## (100)-oriented orthorhombic MgGeN2 surface, film thickness 11.0 Å
PBE results
E_vac − E_CBM: 3.4 eV

## tohdite (HAl5O8), neutral v_{O} (site 4 of 4), 28-atom supercell, referenced to the pure elements
PBEsol results
remark: doubtful: it includes the strain energy of another functional's geometry
E_form: 6.7 eV

## (001)-oriented orthorhombic Co3 Cu2 surface in Immm, film thickness 18.2 Å
PBE results
net magnetization: 1.0 Bohr magnetons per atom

## rhombohedral Ag1 F8 H4 Li3 in R-3m
SevenNet-l3i5 (machine-learned potential) results
Hill-averaged shear modulus GH: 11.94 GPa
polycrystalline Young's modulus (Hill): 32.69 GPa
elastic stiffness coefficient c11: 54.00 GPa
elastic stiffness coefficient c12: 25.45 GPa
elastic stiffness coefficient c13: 30.92 GPa
elastic stiffness coefficient c33: 115.4 GPa

## (010)-oriented orthorhombic Ga1 In2 Sb3 surface in Imm2, film thickness 6.8 Å
r2SCAN+rVV10 results
remark: doubtful: it includes the strain energy of another functional's geometry
surface energy σ: 0.6 J/m2

## orthorhombic ordered NbAs0.25P0.75 in Pmm2, neutral v_{Nb} (site 1 of 4), 32-atom supercell, referenced to the pure elements
PBEsol results
E_form: 4.9 eV

## InGaN2 in P3m1, Hg substituting for In, 1 in 9
PBEsol results
remark: doubtful: the moment doesn't fit the electron count, so bands are partly filled on this k-mesh
total spin moment ms of the cell: 0.785 μB
largest local spin magnetic moment μ_spin: 0.116 μB

## (100)-oriented monoclinic Re1 Si4 V1 surface in C2/m, film thickness 11.6 Å
PBE results
surface energy σ: 2.3 J/m2

## rhombohedral ordered ScGa0.5Al0.5O3 in R3, Si_{Ga}, substituted fraction x = 1/4
r2SCAN results
substitution energy E_sub: 0.6 eV

## monoclinic Ge1 N8 Si4 Zr1 in Pm
PET-OMAD-S (machine-learned potential) results
formation enthalpy: -1.0 eV per atom

## (001)-oriented orthorhombic Co1 Fe2 Rh1 surface in Cmcm, film thickness 6.2 Å
PBE results
surface energy σ: 2.0 J/m2

## Ti2CoCu in P21/m, (010) surface, 9.0 Å film
r2SCAN results
remark: doubtful: it includes the strain energy of another functional's geometry
surface energy σ: 2.2 J/m2

## A15 Nb3Sn
r2SCAN results
remark: doubtful
N(E) within ~0.4 eV of EF: 1.027 states/eV per atom

## monoclinic ordered Ge0.75Si0.25O2 in P2, Bi_{Ge} (site 1 of 3), substituted fraction x = 1/6
PBE results
remark: doubtful
total spin moment ms of the cell: 0.255 μB
largest local spin magnetic moment μ_spin: 0.058 μB

## trigonal N3 Nb1 Ta1 V1 in P3m1, neutral Ta_{V}, 24-atom supercell, referenced to the pure elements
PBE results
E_form: -0.2 eV

## (10-10)-oriented hexagonal As2 Ga3 P1 surface in P63mc, film thickness 3.4 Å
PBE results
remark: doubtful: it includes the strain energy of another functional's geometry
surface energy σ: 0.4 J/m2

## trigonal ordered CdS0.5Se0.5 in P3m1, Ga_{Cd} (next to 1 S and 3 Se), dopant: Ga, 6.25%
PBEsol results
unit-cell parameter a: 4.214 Å
c: 13.76 Å
average distance from the dopant site to its 4 nearest neighbors: 2.447 Å
change in average atomic volume: -0.167 %

## CdZnTe2 in P3m1
GLLB-SC results
theoretical energy band gap: 1.3 eV

## rhombohedral Ga1 Te1 in R3m, sheet, 2L
r2SCAN+rVV10 results
remark: doubtful
E_vac − E_CBM: 4.0 eV

## tetragonal ordered Hf0.5Ti0.5N in P4/mmm
PBEsol results
formation enthalpy: -1.9 eV per atom

## tetragonal Ni1 Pt1 Si2 in P4mm
MACE-MPA-0 (machine-learned potential) results
formation enthalpy: -0.5 eV per atom

## RhCo in Amm2
MACE-MPA-0 (machine-learned potential) results
wavenumber of the lowest-lying optical phonon at the Brillouin zone centre (negative if imaginary): 128.4 cm⁻¹

## orthorhombic Ag1 Cu1 Ni1 Sn1 in Pmn21
PBEsol results
formation enthalpy: 0.0 eV per atom

## cubic ordered Ca3Sn0.5Ge0.5O in Fm-3m
PBEsol+D3 results
average volume per atom: 21 Å^3/atom